DFT results

Q: What does PBEsol give for B2LiMg6 [P-6m2]?
A: The atomic volume is 17.5 A^3/atom.

Q: What does r2SCAN, Reuss's bound at 300 K give for AgPd [P63/mmc]?
A: The Reuss bulk modulus K_R at 300 K (r2SCAN) is 131.3 GPa.